* bimolecular gas-phase O-transfer step from PtCl2(CO)2 + N2O to PtOCl2(CO)2 + N2: ωB97X-D3(BJ) Hirshfeld charge of Pt in the first reactant 0.33 e, length of the reacting N–O bond in the second reactant 1.18 Å, Mayer bond order (MBO) of the reactive N–O bond in the second reactant 1.74, Hirshfeld charge of the reacting N atom in the second reactant 0.22 e
* gas-phase oxidative addition Pt(CH3)2(cod) + HF → PtH(CH3)2(cod)F, cod: 1,5-cyclooctadiene: ωB97X-D3(BJ) Hirshfeld charge of Pt in the first reactant 0.36 e, length of the reacting F–H bond in the second reactant 0.93 Å, Mayer bond order (MBO) of the reactive F–H bond in the second reactant 0.97, Hirshfeld charge at the F center of the second reactant -0.22 e